Simulation summary

With rigid-ion Morse (force field), we obtain for Ba₂O₉SrTi₃ [Pmm2] (-0.5% [100] uniaxial strain) (remark: doubtful) a strain energy E_s of 0.145 meV/atom and a longitudinal stress in uniaxial tension (+) or compression (−) of -0.723 GPa.
With MACE-MPA-0+D3(BJ) (machine-learned potential), we obtain for ordered Hg₀.₅Zn₀.₅S [P6₃mc] (uniaxial [112̄0] strain of +2.4%, laterally clamped) a strain energy E_s of 3.497 meV/atom and a longitudinal stress in uniaxial tension (+) or compression (−) of 2.022 GPa.
With PET-OMAD-S (machine-learned potential), we obtain for ordered CdS₀.₈₇₅Se₀.₁₂₅ [P3m1] (uniaxial [11̄00] strain of +4.5%, laterally clamped) a strain energy E_s of 12.79 meV/atom and a longitudinal stress in uniaxial tension (+) or compression (−) of 3.560 GPa.
Calculations on F₃LiNa₂ [P3̄m1] (biaxial ε_∥ = -2%, (0001) plane) with RPBE yield a strain energy E_s of 3.120 meV/atom and an average of the two in-plane principal stresses (tension taken as positive) of -2.019 GPa.
With PBEsol, we obtain for a two-dimensional structure of ordered Hf₀.₅Ti₀.₅SeTe (biaxial strain ε_∥ = +1%) a strain energy E_s of 1.642 meV/atom and an average in-plane stress σ_2D (+ tensile, − compressive) of 0.649 N/m.
Calculations on a sheet of BiSbTe3 (+6% biaxial strain in its plane) with PBE+D3 yield a strain energy E_s of 54.73 meV/atom and an average in-plane stress σ_2D (+ tensile, − compressive) of 3.915 N/m.
With SevenNet-l3i5 (machine-learned potential), we obtain for CoCu₅Sn₆ [R3̄] (+3% (0001) biaxial strain, out-of-plane dimension fixed) a strain energy E_s of 16.98 meV/atom and an average of the two in-plane principal stresses (tension taken as positive) of 4.511 GPa.
With PBE, we obtain for Ge₂N₄Sn [R3m] (+2.4% (0001) biaxial strain, out-of-plane dimension fixed) a strain energy E_s of 17.96 meV/atom and an average of the two in-plane principal stresses (tension taken as positive) of 10.30 GPa.
With PET-OMat-S (machine-learned potential), we obtain for a sheet of GeSe (+3% biaxial strain in its plane) a strain energy E_s of 10.50 meV/atom and an average in-plane stress σ_2D (+ tensile, − compressive) of 1.188 N/m.
With rigid-ion Morse (force field), we obtain for Ba₂O₆SnTi [P4mm] (biaxial ε_∥ = +2%, (001) plane) (remark: doubtful) a strain energy E_s of 8.204 meV/atom and an average of the two in-plane principal stresses (tension taken as positive) of 4.736 GPa.
With MACE-MPA-0 (machine-learned potential), we obtain for a two-dimensional structure of CdSeSiTe₂ (-1% in-plane uniaxial strain perpendicular to the shortest lattice vector) a strain energy E_s of -1.080 meV/atom and a uniaxial membrane stress (negative in compression) of -0.540 N/m.
With PBE, we obtain for Ge7Si [Amm2] (+2.25% shear strain between [001] and [100]) a strain energy E_s of 1.912 meV/atom and a shearing stress (τ) of 1.220 GPa.